* C18H34N4NiO14 [P-1, triclinic]: r2SCAN+rVV10 shifted to the HSE06 gap refractive index n (λ → ∞) 1.64, ε_inf 2.69, RI at 589 nm 1.67, birefringence Δn at long wavelengths 0.279, optical birefringence at 589 nm 0.309, Abbe number (ν_d) 32
* C12H23NO4 [Cc, monoclinic]: r2SCAN+rVV10 shifted to the HSE06 gap refractive index n (λ → ∞) 1.57, ε_inf 2.45, RI at 589 nm 1.58, birefringence Δn at long wavelengths 0.072, optical birefringence at 589 nm 0.076, Abbe number (ν_d) 70